Calculations on BiSbSe2Te (R3m) with r2SCAN+D3(BJ) yield a cell volume per atom of 29.8 A^3/atom.

Calculations on Ga(Ti) in CaTi2O4 (Cmcm) (on 1 of 12 sublattice sites) with AM05 yield a DOS near EF (about ±0.4 eV) of 0.417 states/eV per atom.

With DFT (PBEsol), we obtain for neutral V(O) (site 3 of 4) in Gd2ZnO4 (C2/m) (28 atoms per supercell, pure elements as reference) a formation energy E_f of 4.35 eV.

Calculations on S(P) (site 4 of 6) in In6AlP6As (P1) (on 1 of 12 sublattice sites) with DFT-LDA yield a theoretical largest spacing between adjacent energy levels near the Fermi level of 0.322 eV and a theoretical ε(lowest unoccupied) − ε(highest occupied) of 0.000 eV.

Calculations on Ga2Al3N3P2 (R3m) with optB86b-vdW yield a DOS near EF (about ±0.4 eV) of 0.080 states/eV per atom.

With PBEsol+DMFT, we obtain for Mo3S3Se2Te (P3m1) a maximum dynamically screened moment of a d shell in the paramagnetic state of 0.014 μ_B and a maximum equal-time d-shell moment of 1.755 μ_B.

Calculations on the (110) surface of Cs2TaBr2I4 (C2/m) (film thickness 12.9 Å) with HSE06 hybrid DFT yield a DOS near EF (about ±0.2 eV) of 0.410 states/eV per atom.

Calculations on Nb3Si2 (P4/mbm) with PET-OMAD-S (machine-learned potential) yield a Voigt–Reuss–Hill shear modulus of 93.66 GPa, a modulus of elasticity (Hill average) of 238.1 GPa, a second-order elastic constant C11 of 298.8 GPa, a second-order elastic constant C12 of 126.1 GPa, a second-order elastic constant C13 of 116.3 GPa and a second-order elastic constant C33 of 252.0 GPa.